DFT results

r2SCAN+U ΔSCF, scaled to measurement predicts that orthorhombic CaCN2 (calcium cyanamide) in No. 62 has an estimated lowest Eu²⁺ 4f→5d absorption energy of 2.63 eV.

r2SCAN+U ΔSCF, scaled to measurement predicts that monoclinic Sr3PO4N in No. 12 has an estimated lowest Eu²⁺ 4f→5d absorption energy of 2.30 eV.

r2SCAN+U ΔSCF estimate, scaled to measurement predicts that KNaSiO3 in P21 (site: K) has an estimated lowest Eu²⁺ 4f→5d absorption energy of 3.07 eV.

r2SCAN+U ΔSCF, scaled to measurement gives perovskite potassium magnesium fluoride in No. 221 an estimated lowest Eu²⁺ 4f→5d absorption energy of 3.84 eV.

r2SCAN+U ΔSCF estimate, scaled to measurement predicts that B2 potassium bromide has an estimated lowest Eu²⁺ 4f→5d absorption energy of 3.05 eV.

r2SCAN+U ΔSCF, scaled to measurement predicts that orthorhombic SrAl2Se4 in No. 66 has an estimated lowest Eu²⁺ 4f→5d absorption energy of 2.87 eV.